Computed values

formula & symmetry & system & theory & remark & result & experiment \\
\hline
Ag2Zn5Al & Pbam & +2% biaxial strain in the (010) plane & PBEsol & - & average DOS within approximately ±0.4 eV of the Fermi level 0.294 states/eV per atom; mean in-plane stress (negative in compression) 2.297 GPa & - \\
cubic Cr$_4$AgHgSe$_8$ & F$\bar{4}$3m & - & HSE06 & - & average DOS within approximately ±0.4 eV of the Fermi level 0.225 states/eV per atom; spin polarisation in the vicinity of the Fermi level 39.90 %; largest atomic spin magnetic moment 3.164 μB & - \\
tetragonal CaTiIrAl & P4/nmm & - & r²SCAN+rVV10 & doubtful & average DOS within approximately ±0.4 eV of the Fermi level 0.345 states/eV per atom & - \\
HfZrTi6N8 & Fmmm & - & OFR2 & - & average DOS within approximately ±0.4 eV of the Fermi level 0.408 states/eV per atom & - \\
orthorhombic Pt$_3$MoSe$_6$Te$_2$ & Pmm2 & in the unit cell of W$_3$MoSe$_6$Te$_2$ & rev-vdW-DF2 & - & average DOS within approximately ±0.4 eV of the Fermi level 0.569 states/eV per atom & - \\
In2PAs & P-3m1 & P-3m1 order with 12% unlike pairs & SCAN+rVV10 & - & average DOS within approximately ±0.4 eV of the Fermi level 0.345 states/eV per atom & - \\
tetragonal CoNiAgAl$_3$ & P4mm & - & PBEsol & - & average DOS within approximately ±0.4 eV of the Fermi level 0.394 states/eV per atom; spin polarisation in the vicinity of the Fermi level 5.90 %; largest atomic spin magnetic moment 0.451 μB; relative energy taking the I4/mmm atomic ordering with 100% unlike-species pairs as zero -13.72 meV atom⁻¹ & - \\
monoclinic ordered In$_{0.5}$Ga$_{0.5}$BP$_2$ & C2 & Amm2-ordered & WC & - & average DOS within approximately ±0.4 eV of the Fermi level 0.039 states/eV per atom & - \\
orthorhombic Pt$_2$CoPdNi$_4$Si$_4$ & Amm2 & (001) plane strained biaxially by -1% & HSE06 & - & average DOS within approximately ±0.4 eV of the Fermi level 0.186 states/eV per atom; energy relative to the unstrained structure 2.538 meV atom⁻¹; mean in-plane stress (negative in compression) -3.481 GPa & - \\
monoclinic RuInO$_4$ & P2$_1$/c & (001) plane strained biaxially by +3% & PBEsol & - & average DOS within approximately ±0.4 eV of the Fermi level 0.606 states/eV per atom; spin polarisation in the vicinity of the Fermi level -6.97 %; largest atomic spin magnetic moment 0.692 μB & - \\
cubic Ag$_3$TeSe$_4$ & Pm$\bar{3}$m & C2/m ordering, 50% unlike pairs & PBEsol & - & average DOS within approximately ±0.4 eV of the Fermi level 0.430 states/eV per atom; relative energy taking the C2/m atomic ordering with 42% unlike-species pairs as zero -7.964 meV atom⁻¹ & - \\
Zr2CrWTa4C8 & P-1 & +1.5% biaxial strain in the (001) plane & PBEsol & - & average DOS within approximately ±0.4 eV of the Fermi level 0.358 states/eV per atom; spin polarisation in the vicinity of the Fermi level 3.40 %; largest atomic spin magnetic moment 1.865 μB; energy relative to the unstrained structure 9.667 meV atom⁻¹; mean in-plane stress (negative in compression) 9.141 GPa & - \\
monoclinic SnSTe & Pm & Pm ordering, 43% unlike pairs & rev-vdW-DF2 & doubtful: a label or description may not fit the structure that was computed & average DOS within approximately ±0.4 eV of the Fermi level 0.361 states/eV per atom; total energy with respect to the Aem2-ordered phase -38.76 meV atom⁻¹ & - \\
TaNiGe & Pnma & - & LDA (VWN) & - & average DOS within approximately ±0.4 eV of the Fermi level 0.563 states/eV per atom & - \\
monoclinic Ag$_2$CuAu$_9$ & C2/m & (100) plane strained biaxially by -0.75% & r²SCAN & - & average DOS within approximately ±0.4 eV of the Fermi level 0.263 states/eV per atom; energy relative to the unstrained structure 1.127 meV atom⁻¹; mean in-plane stress (negative in compression) -1.407 GPa & - \\
orthorhombic ordered Hf$_{0.5}$Ti$_{0.5}$Rh$_3$In$_2$ & Amm2 & (001) plane strained biaxially by +2% & r²SCAN & - & average DOS within approximately ±0.4 eV of the Fermi level 0.428 states/eV per atom; energy relative to the unstrained structure 8.226 meV atom⁻¹; mean in-plane stress (negative in compression) 4.098 GPa & - \\
triclinic InAlBSb$_3$ & P1 & Cm ordering, 71% unlike pairs & r²SCAN & - & average DOS within approximately ±0.4 eV of the Fermi level 0.043 states/eV per atom & - \\
hcp Co & P6$_3$/mmc & up-up-down-down antiferromagnetic order & LDA & - & average DOS within approximately ±0.4 eV of the Fermi level 1.869 states/eV per atom; largest atomic spin magnetic moment 0.999 μB; E − E(parallel-spin start) 84.93 meV per Co atom & Co (P63/mmc): ordered moment 1.72 μB (for Co, 0 K, neutron diffraction) \\
trigonal ZrSn$_3$Se$_6$Te$_2$ & P3m1 & in the unit cell of ZrPt$_3$Se$_6$Te$_2$ & HSE06 & - & average DOS within approximately ±0.4 eV of the Fermi level 0.137 states/eV per atom & - \\
Zr6GeSb2 & P-62m & P-62m order with 50% unlike pairs & rSCAN & - & average DOS within approximately ±0.4 eV of the Fermi level 0.555 states/eV per atom & - \\
In3B3N4P2 & P3m1 & on the lattice of Ga3B3N4P2 & rev-vdW-DF2 & - & average DOS within approximately ±0.4 eV of the Fermi level 0.151 states/eV per atom & - \\
orthorhombic Sr$_3$Pd$_3$Ga$_2$Sn & Imm2 & - & r²SCAN & - & average DOS within approximately ±0.4 eV of the Fermi level 0.450 states/eV per atom; total energy with respect to the Amm2-ordered phase 3.295 meV atom⁻¹ & - \\
monoclinic Ti$_2$NbVO$_8$ & P2/m & - & r²SCAN-L & doubtful: the run may have ended in a false, metastable or unconverged electronic or spin state & average DOS within approximately ±0.4 eV of the Fermi level 0.244 states/eV per atom; spin polarisation in the vicinity of the Fermi level 87.70 %; largest atomic spin magnetic moment 1.673 μB & - \\
Nb3Ru6AlAg2 & Immm & - & r²SCAN & doubtful: the average over energy may be far from the value at the Fermi level itself, and can even change the other way & average DOS within approximately ±0.4 eV of the Fermi level 0.829 states/eV per atom & - \\
Fe2Pt5Zn & I4/mmm & spins alternating (110) planes & HSE06 & - & average DOS within approximately ±0.4 eV of the Fermi level 0.430 states/eV per atom; largest atomic spin magnetic moment 3.713 μB & - \\
RaO10 & P4/mmm & - & r²SCAN-L & - & average DOS within approximately ±0.4 eV of the Fermi level 0.968 states/eV per atom & - \\
Ti2TaMo5 & P42/mmc & - & PBEsol & - & average DOS within approximately ±0.4 eV of the Fermi level 1.016 states/eV per atom & - \\
tetragonal BeTl$_2$GeTe$_4$ & I$\bar{4}$2m & I$\bar{4}$2m ordering, 33% unlike pairs & vdW-DF2 & - & average DOS within approximately ±0.4 eV of the Fermi level 0.323 states/eV per atom & - \\
orthorhombic AlGaNAs & Pmm2 & - & vdW-DF-cx & - & average DOS within approximately ±0.4 eV of the Fermi level 0.136 states/eV per atom & - \\
monoclinic Rh$_2$Pt$_4$In$_7$Sn & Pm & uniaxial [100] strain of +1.6% & r²SCAN+SOC & - & average DOS within approximately ±0.4 eV of the Fermi level 0.479 states/eV per atom & - \\
orthorhombic Ca$_2$Ni$_6$Cu$_3$Ag & Imm2 & uniaxially strained by +1.5% along [001], zero transverse strain & r²SCAN & - & average DOS within approximately ±0.4 eV of the Fermi level 0.964 states/eV per atom; energy relative to the unstrained structure 1.734 meV atom⁻¹; axial stress under uniaxial loading (tensile positive) 2.661 GPa & - \\
monoclinic InBiSe$_2$ & Pm & - & LDA & - & average DOS within approximately ±0.4 eV of the Fermi level 0.384 states/eV per atom & - \\